Within r2SCAN+rVV10, tetragonal K₂HgSnS₄ (No. 121) is found to have a computed band gap of 2.36 eV.

A (201̄) slab of monoclinic Li₈Th₃ZrTe₁₂ (No. 5) was studied in r²SCAN, where its γ_surf equals 0.50 J/m².

Within the study of adsorption in BEEF-vdW (on RPBE's structures), the (001) surface of Sc10Zr5Ru10Ag9Si (I4) is found to have a BEEF-vdW error estimate for E_ads(H) of 0.11 eV, a BEEF-vdW ensemble standard deviation of the CO adsorption energy of 0.14 eV and a BEEF-vdW error estimate for the adsorption energy of H relative to that of CO of 0.08 eV.

A (131) slab of orthorhombic Zr₃Sb (No. 63) was studied in r²SCAN, where its electron work function equals 3.99 eV.

Within r²SCAN, hexagonal Mn₃Co₂As₅ (No. 194) is found to have a B_0 of 107 GPa.

triclinic (NH₄)₃CuAl₄(NH₃)F₁₆ (No. 1) was studied in r2SCAN+rVV10, where its ΔH_f equals -2.12 eV atom⁻¹.

Within r2SCAN+rVV10, monoclinic Al₂TeSe₂ (No. 9) is found to have a computed band gap of 1.58 eV.

A neutral missing Ag atom in orthorhombic Cs₆Ag₃Ta₂SbTe₁₂ (No. 70) (Ag-rich regime) was studied in r2SCAN+rVV10, where its energy of formation equals 1.14 eV.

A (010) slab of monoclinic ordered WSiSe₀.₅S₃.₅ (No. 7) (against: water) was studied in band alignment (HSE06, as a correction to r2SCAN+rVV10), where its band-edge margin for hydrogen production at pH 7 with the HSE06 hybrid functional equals 0.60 eV, its band-edge overpotential for oxygen evolution χ(O₂) at pH 7 (HSE06) equals 0.60 eV and its lesser of the H₂ and O₂ evolution margins in neutral water at the lowest-energy facet with the HSE06 hybrid functional equals 0.60 eV.

monoclinic Y₃Ni (No. 12) was studied in r²SCAN, where its modulus of rigidity (G) equals 24 GPa and its Young modulus equals 63 GPa.

Within revTPSS, hexagonal V₂CrB₆ (No. 191) is found to have a computed band gap of 0.00 eV.

Within r2SCAN+U, Ni3MoO6 (R3) is found to have a modulus of rigidity (G) of 73 GPa and a Young modulus of 191 GPa.